Computed values

With DSH, we obtain for a neutral Se vacancy in CuSeO4 (space group C2/c) (36-atom cell) a computed HOMO-LUMO gap of 3.700 eV, a total magnetic moment per cell of 4 μ_B and a maximum site-projected spin moment of 0.884 μ_B.